Simulation summary

Calculations on gaseous Mo(MeCp)2 (name: bis(methylcyclopentadienyl)molybdenum) with PBE0-D3(BJ)//ωB97X-D3(BJ) (remark: the singlet is spin-contaminated, so the true gap is probably about twice this) yield a S–T gap E<sub>singlet</sub> − E<sub>triplet</sub> (without ZPVE) of 0.27 eV.
Calculations on Ru(CO)* on CO-precovered Ru(0001), 9.8 CO nm⁻² (1.02 nm² cell) with optB88-vdW//rev-vdW-DF2 (remark: the same calculation in rev-vdW-DF2 missed its lab check on clean surfaces; an adsorbed state may be short-lived) yield an E<sub>f</sub> (vs. Ru(s), CH<sub>4</sub>(g), H<sub>2</sub>O(g), H<sub>2</sub>(g)) of 3.11 eV and a weakening of adsorption relative to the clean surface (positive if weaker) of 0.99 eV.
Calculations on an O atom (bonded to 1 In, 1 Ga and 1 Zn at 1.82 to 2.12 Å) in amorphous In-Ga-Zn-O (In:Ga:Zn = 1:2:1) (defect-free, quenched sample 1) with r2SCAN with semicore states (remark: such values missed their lab check; a learned potential made the glass) yield a ¹⁷O QCC (C_Q) of 4.60 MHz.
Calculations on an O atom (bonded to 1 W at 2.05 Å and 2 Zr at 2.14 to 2.19 Å; 2.6 Å from the defect's centre; 2.0 Å into the orthorhombic Hf0.5Zr0.5O2 from the electrode's outer plane that the polarization points towards) at H on O's site (1.1 Å outside the electrode's outer plane that the polarization points towards) in a stack of W(001)/orthorhombic Hf<sub>0.5</sub>Zr<sub>0.5</sub>O<sub>2</sub>/W(001) stack with 6.0 extra O atoms per nm² with PBEsol ΔSCF on r2SCAN geometries (remark: atoms' shifts narrowly missed their lab check; one small model of the interface; the stack has a lower, rebuilt form; includes a wider rearrangement of the stack; the oxide's binding energies are probably too high) yield an O 1s BE (vs. E<sub>F</sub>, calibrated to one measured line) of 530.55 eV.
Calculations on Al-doped rutile TiO<sub>2</sub> with 2 Al replacing Ti and 1 O vacancy per 8 formula units (one quasi-random cell, stress-free, space group Cm, the ideal rutile cell's axes a ≤ b) with DFT-LDA (remark: the same calculation in r2SCAN+rVV10 missed its lab check; undoped rutile TiO2 comes out much too soft) yield a soft TO mode frequency for E ∥ a of 90 cm⁻¹, a frequency of the soft mode polarized along b of 90 cm⁻¹, a soft-mode wavenumber along c of 190 cm⁻¹, a soft-mode dielectric strength normalised to the sum over all polar phonons (E ∥ a) of 0.12, a relative weight of the soft mode in the phonon part of the permittivity (E ∥ b) of 0.12 and a soft-mode fraction of the ionic dielectric constant along c of 0.14.
Calculations on gaseous Sn(SH)⁺ (singlet, cation of: (sulfanyl)tin) with ωB97X-D3(BJ) yield a Hirshfeld charge q(Sn) of 0.92 e and a net charge on the sulfhydryl group from Hirshfeld population analysis of 0.08 e.
Calculations on H_i near the amorphous SiO<sub>2</sub>/amorphous InGaZnO<sub>4</sub> interface, model 2 (5.0 Å into the amorphous InGaZnO4 from interface 1, bonded to 1 O at charge +1, bonded to 2 In at charge -1, Fermi level at the VBM of amorphous InGaZnO4, against H2 molecules) with HISS (remark: one site in one model; not checked against measurements) yield an E<sub>f</sub> (q = +1) of -3.49 eV and an E<sub>f</sub> (q = -1) of 4.50 eV.
With transition-state theory on HSE06-D3(BJ)//r2SCAN+rVV10, we obtain for the reaction O-H* + Ru(PhEt)(Et-chd) → O-Ru(PhEt)(Et-chd·H)* (Ru(PhEt)(Et-chd) = (1-ethyl-1,4-cyclohexadiene)(ethylbenzene)ruthenium) at a full inhibitor layer of (dimethylamino)trimethylsilane (bound by SiMe3(NMe2) + H* → SiC3H9* + C2H7N; 0.7 per nm²) on methylated a-SiO<sub>2</sub> (SiOCH model) with 2.8 Si-CH<sub>3</sub> and 1.4 OH per nm² (1.45 nm² cell, gas at 10 Pa) (remark: not checked against measurements; a spectator ligand has slipped on or left its metal; crowded by its periodic images; one patch of a glass that a learned potential made; the product can fall back, so it assumes a further step that takes 1 s; the slab may have a lower form; with estimated vibrations) a lg(r<sub>net</sub> / s⁻¹) per site, competing pathways excluded, T = 150 °C of -19.8, a lg(r<sub>net</sub> / s⁻¹) per site, competing pathways excluded, T = 250 °C of -17.2 and a lg(r<sub>net</sub> / s⁻¹) per site, competing pathways excluded, T = 350 °C of -16.9.